Simulation summary

We ran rVV10 on Pt4Zr2S6AsSe5 in #8 (distant pair) (remark: doubtful: the result may have an error that comes from the set-up or the analysis) and found that its pair interaction energy (negative = attractive) is 1.331 eV.